Calculated properties

At the r2SCAN+rVV10 level, the reaction O-H* + O-Al(NMe2)2* → (O)2Al(NMe2)* + HNMe2 (later ligand exchange; following O-H* + Al(NMe2)3 → O-Al(NMe2)2* + HNMe2; the grafted Al is bonded to one O and one OH of the surface) on a-SiO2 surface with an areal OH density of 4.1 × 10¹⁴ cm⁻² (1.45 nm² cell) (remark: one patch of a glass that a learned potential made; charges from the smooth valence density) shows a QTAIM charge on the reacting O atom at the transition state of -1.53 e, a QTAIM charge on the reacting H atom at the transition state of 0.57 e, a QTAIM charge on the reacting Al atom at the transition state of 2.45 e and a QTAIM charge on the reacting N atom at the transition state of -1.43 e.